When Ga8CrTa7F48 [P1] is calculated with DFT (r2SCAN), the ρ_calc is 4.68 g/cm3, the formation energy with respect to competing phases is 75 meV atom⁻¹ and the cohesive energy of the solid is 4.94 eV/atom.

We ran DFT (r2SCAN) on Sc3Mg4Al [P4mm] and found that its ρ_calc is 2.45 g/cm3, its formation energy with respect to competing phases is 30 meV atom⁻¹, its cohesive energy of the solid is 2.95 eV/atom and its DOS at the Fermi level is 0.59 per eV per atom.

We ran DFT (r2SCAN) on Mg3Hf2In3 [Pmmm] and found that its ρ_calc is 7.64 g/cm3, its formation energy with respect to competing phases is 5 meV atom⁻¹, its cohesive energy of the solid is 3.32 eV/atom and its DOS at the Fermi level is 0.35 per eV per atom.

We ran DFT (r2SCAN) on orthorhombic CsBaFe4As4 [Cmmm] and found that its ρ_calc is 5.84 g/cm3, its formation energy with respect to competing phases is 37 meV atom⁻¹, its cohesive energy of the solid is 3.79 eV/atom and its DOS at the Fermi level is 0.36 per eV per atom.

When Zr2TcRu [Fm-3m] is calculated with DFT (r2SCAN), the ρ_calc is 9.10 g/cm3, the formation energy with respect to competing phases is -11 meV atom⁻¹, the cohesive energy of the solid is 6.58 eV/atom and the DOS at the Fermi level is 0.41 per eV per atom.

When orthorhombic Zr4Sn2CN [Pmma] is calculated with DFT (r2SCAN), the ρ_calc is 7.39 g/cm3, the formation energy with respect to competing phases is 14 meV atom⁻¹, the cohesive energy of the solid is 6.26 eV/atom and the DOS at the Fermi level is 0.39 per eV per atom.

We ran r²SCAN+rVV10 on tetragonal Na2MgSnS4 [I-4] and found that its ρ_calc is 2.65 g/cm3, its formation energy with respect to competing phases is 57 meV atom⁻¹ and its cohesive energy of the solid is 3.64 eV/atom.

We ran DFT (r2SCAN) on orthorhombic Ti2Ir3Si4 [Cmce] and found that its ρ_calc is 10.08 g/cm3, its formation energy with respect to competing phases is 95 meV atom⁻¹, its cohesive energy of the solid is 6.31 eV/atom and its DOS at the Fermi level is 0.26 per eV per atom.

We ran DFT (r2SCAN) on tetragonal ZrTe [P4/nmm] and found that its ρ_calc is 6.90 g/cm3, its formation energy with respect to competing phases is 39 meV atom⁻¹, its cohesive energy of the solid is 4.98 eV/atom and its DOS at the Fermi level is 0.38 per eV per atom.

We ran r²SCAN+rVV10 on tetragonal CuHg2BSe4 [I-42m] and found that its ρ_calc is 7.36 g/cm3, its formation energy with respect to competing phases is 78 meV atom⁻¹ and its cohesive energy of the solid is 3.00 eV/atom.

When monoclinic Cu2HgSnTe2Se2 [C2] is calculated with r²SCAN+rVV10, the ρ_calc is 6.62 g/cm3, the formation energy with respect to competing phases is 24 meV atom⁻¹ and the cohesive energy of the solid is 3.07 eV/atom.

Experimentally, YNbO4 (C2/c) has a density of 5.57 g/cm³ (β-fergusonite, calculated from cell). We ran r²SCAN+rVV10 on fergusonite YNbO4 [C2/c] and found that its ρ_calc is 5.57 g/cm3, its formation energy with respect to competing phases is -116 meV atom⁻¹ and its cohesive energy of the solid is 7.25 eV/atom.

We ran DFT (r2SCAN) on tetragonal SrAg6Ge2 [P4/mmm] and found that its ρ_calc is 8.23 g/cm3, its formation energy with respect to competing phases is 29 meV atom⁻¹, its cohesive energy of the solid is 3.15 eV/atom and its DOS at the Fermi level is 0.29 per eV per atom.

We ran DFT (r2SCAN) on hexagonal Nb3AlC2 [P63/mmc] and found that its ρ_calc is 6.79 g/cm3, its formation energy with respect to competing phases is 0 meV atom⁻¹, its cohesive energy of the solid is 6.99 eV/atom and its DOS at the Fermi level is 0.24 per eV per atom.

We ran r²SCANh on PbMg7Hg8O16 [C2/m] and found that its ρ_calc is 8.29 g/cm3 and its formation energy with respect to competing phases is 43 meV atom⁻¹.

In the lab, Nb5Si3 (P63/mcm) shows a density of 7.05 g/cm³ (hexagonal, stabilized by carbon, nitrogen and boron). We ran r²SCAN+rVV10 on hexagonal Nb5Si3 [P63/mcm] and found that its ρ_calc is 7.05 g/cm3, its formation energy with respect to competing phases is 108 meV atom⁻¹, its cohesive energy of the solid is 6.66 eV/atom and its DOS at the Fermi level is 0.52 per eV per atom.

When ZrSnO4 [Cmmm] is calculated with DFT (r2SCAN), the ρ_calc is 6.05 g/cm3, the formation energy with respect to competing phases is 41 meV atom⁻¹ and the cohesive energy of the solid is 6.12 eV/atom.

We ran DFT (r2SCAN) on hexagonal MoNiP2 [P63/mmc] and found that its ρ_calc is 6.72 g/cm3, its formation energy with respect to competing phases is -30 meV atom⁻¹, its cohesive energy of the solid is 4.89 eV/atom and its DOS at the Fermi level is 0.26 per eV per atom.

We ran DFT (r2SCAN) on orthorhombic TlSrVO4 [P212121] and found that its ρ_calc is 6.08 g/cm3, its formation energy with respect to competing phases is -13 meV atom⁻¹ and its cohesive energy of the solid is 5.43 eV/atom.

Experimentally, YAs (Fm-3m) has a cohesive energy of 1043 kJ/mol (heats of formation). Experimentally, YAs (cubic, Fm-3m) has a density of 5.59 g/cm³. When cubic YAs [F-43m] is calculated with r²SCAN+rVV10, the ρ_calc is 4.09 g/cm3 and the cohesive energy of the solid is 4.93 eV/atom.

We ran DFT (r2SCAN) on orthorhombic Sc3Co2Si3 [Cmcm] and found that its ρ_calc is 4.49 g/cm3, its formation energy with respect to competing phases is 5 meV atom⁻¹, its cohesive energy of the solid is 5.25 eV/atom and its DOS at the Fermi level is 0.40 per eV per atom.

We ran DFT (PBEsol) on RbMo3S3 [P63/m] and found that its ρ_calc is 5.09 g/cm3 and its formation energy with respect to competing phases is -35 meV atom⁻¹.

When Cr2VO8 [C2/m] is calculated with r²SCAN+rVV10, the ρ_calc is 3.37 g/cm3, the formation energy with respect to competing phases is 64 meV atom⁻¹, the cohesive energy of the solid is 5.17 eV/atom and the DOS at the Fermi level is 0.12 per eV per atom.

When MgIn2S4 (Fd-3m) is measured, the density is 4.132 g/cm³ (spinel, X-ray density). We ran r²SCAN+rVV10 on spinel MgIn2S4 and found that its ρ_calc is 4.07 g/cm3, its formation energy with respect to competing phases is -10 meV atom⁻¹ and its cohesive energy of the solid is 3.83 eV/atom.